Computed values

W₁₂MoNb₂Ta [Fmmm] (at a pressure of 12 GPa) was studied in HSE, where its volume equals 15.5 Å³ per atom.